Calculated properties

Sr3Pt3Al in Cmcm by r²SCAN → average Sr Bader charge 1.32 e, average Pt Bader charge -1.78 e, average Al Bader charge 1.38 e
KHIBr in Pm by r2SCAN+rVV10 → NN H–Br separation 1.51 Å, NN H–I separation 2.23 Å, NN K–Br separation 3.38 Å
La2Cu3Ga4Ge in P-4m2 by r²SCAN → ε′(633 nm) -3.8, optical dielectric constant (imaginary part, 633 nm) 22
Y3Mg2Cu3 in P63/mcm by r²SCAN → N_4d(EF) of Y in states/(eV·Y atom) 1.15, N_3d(EF) of Cu in states/(eV·Cu atom) 0.062